Q: What does RPBE//rev-vdW-DF2 give for CCHCHCHC(ads) → CHCHC(ads) + CHC(ads) on ScSi(010) (Sc/Si termination, cell axes c < a < b) (remark: not checked against measurements)?
A: The ΔE_rxn (species adsorbed separately) is 0.47 eV.

Q: What does DFT-r2SCAN give for the 16 O atoms (those within 4 Å of the defect) at an O vacancy with one H 2.8 Å away (charge -1; as H on metal; the missing O was bonded to 2 Ga and 2 Zn; the metals nearest to the vacant site are Ga at 1.5 Å, Ga at 1.6 Å, Zn at 2.5 Å, Zn at 2.8 Å and Ga at 3.6 Å) in InGaZnO4 in a low-density amorphous state at 5.24 g/cm³ (remark: not checked against measurements; a learned potential made the glass; metals trap two of the electrons, and in HSE06 such forms are almost never as stable as charge +1; without the cell's charged background, about 0.2 eV higher per unit of positive charge)?
A: The average initial-state O 1s BE shift vs. the same atoms in the defect-free cell is -0.17 eV.